We ran PBEsol (partly with r2SCAN force constants) + T-matrix on substitutional Ge on the Zn site in zincblende zinc selenide in F-43m (zero net charge) (remark: not checked against measurements; from a small supercell, whose images affect the defect strongly) and found that its lowest resonant phonon-scattering frequency (sharp or broad, from the scattering phase shifts) is 1.1 THz.
When substitutional Ir on the Si site in 3C-silicon carbide (q = +1) is calculated with HSE06 (partly with r2SCAN force constants) + T-matrix (remark: not checked against measurements; the defect's scattering is probably a little low; a charged defect's resonance can depend on the cell's size; from a small supercell, whose images affect the defect strongly), the lowest resonant phonon-scattering frequency (sharp or broad, from the scattering phase shifts) is 3.5 THz.
We ran HSE06 (partly with r2SCAN force constants) + T-matrix on substitutional Ge on the In site in ZB indium arsenide (q = +1) (remark: not checked against measurements; the defect's scattering is probably a little low; a charged defect's resonance can depend on the cell's size) and found that its lowest resonant phonon-scattering frequency (sharp or broad, from the scattering phase shifts) is 2.5 THz.
When substitutional Si on the Al site in zincblende aluminum antimonide (-1 charge state, Si relaxes to an interstitial-like position next to the vacated site) is calculated with r2SCAN + T-matrix (remark: not checked against measurements; the defect's scattering is probably a little low; a charged defect's resonance can depend on the cell's size), the lowest resonant phonon-scattering frequency (sharp or broad, from the scattering phase shifts) is 1.2 THz.